{"compound": "HfZrPtTe6", "space_group": "No. 156", "method": "r2SCAN+D3(BJ)", "average volume per atom [A^3/atom]": 29.1}
{"compound": "Al2CO", "space_group": "No. 115", "method": "HSE06", "average volume per atom [A^3/atom]": 11.0}
{"compound": "SrPb3S4", "space_group": "No. 65", "method": "r²SCAN", "formation enthalpy [eV atom⁻¹]": -1.14}
{"compound": "In3GaO6", "space_group": "No. 146", "method": "PBEsol", "remark": "without LO-TO splitting", "top zone-centre optical mode [cm⁻¹]": 609}